MoTcW₂ (space group Fm3̄m, No. 225) was studied in derived from our DFT code (r2SCAN) and from Eliashberg theory (on PBEsol's linear response), where its μ₀H_c(0 K) equals 136 mT.

Within derived from ABINIT (r2SCAN) and from Eliashberg theory (on PBEsol's linear response), HgInNb₃Ti₃ (space group Pmm2, No. 25) is found to have a μ₀H_c(0 K) of 22 mT.